DFT results

- Mg2AlCSb in P4/mmm: DFT (r2SCAN) V/N 16.5 Å^3/atom
- CrCuO5P in C2/c: DFT (r2SCAN) formation enthalpy -2.01 eV per atom
- BeCMg in P4/nmm: r²SCAN+rVV10 density 2.55 g/cm3, cohesive energy per atom 4.24 eV per atom
- CeNaSe2 in R-3m: DFT (PBE) modulus of elasticity in shear 20 GPa, modulus of elasticity 50 GPa
- Ce3Ta2N6 in I4/mmm: DFT (PBEsol) Hubbard-I promotion energy of an f electron into empty conduction states 2.4 eV
- CeGeSc in I4/mmm: DFT (r2SCAN) formation enthalpy -0.78 eV per atom
- La2NiO6Rh in P21/c: r²SCAN+U maximum magnetic moment on an individual atom 1.65 μ_B, saturation magnetisation μ_0M_s 0.00 T, energy gain of the FM state over the most stable alternative spin configuration -3 meV per magnetic atom
- BiIn3Te6 in Pm: r²SCAN+rVV10 V/N 35.3 Å^3/atom
- BRh6U2 in Fm-3m: DFT (r2SCAN) density 13.36 g/cm3, energy above the lowest-energy combination of other phases -51 meV atom⁻¹, cohesive energy per atom 6.27 eV per atom, N(E_F) 1.26 per eV per atom
- β-cryolite (AlF6Na3) in Fm-3m: DFT (PBE) formation enthalpy -3.06 eV per atom [measured: AlF6Na3 (cryolite, monoclinic, P21/c): formation enthalpy -3297 kJ/mol, or -3.417 eV/atom (298 K)]
- AsF6K in P-31c: hybrid DFT (HSE06) formation enthalpy -2.55 eV per atom
- Al2Ge2Sr3 in Immm: DFT (r2SCAN) formation enthalpy -0.60 eV per atom
- Li2WReO6 in R3: DFT (r2SCAN) density 7.84 g/cm3, energy above the lowest-energy combination of other phases 73 meV atom⁻¹, cohesive energy per atom 5.69 eV per atom
- F6HgMn in R-3: DFT (PBE) formation enthalpy -2.01 eV per atom
- As3Ba3Sb2Ta in P63/mcm: DFT (r2SCAN) density 6.21 g/cm3, energy above the lowest-energy combination of other phases 59 meV atom⁻¹, cohesive energy per atom 4.07 eV per atom, N(E_F) 0.80 per eV per atom
- InO8Rb3V2 in P-3m1: DFT (r2SCAN) density 4.28 g/cm3, energy above the lowest-energy combination of other phases -11 meV atom⁻¹, cohesive energy per atom 5.02 eV per atom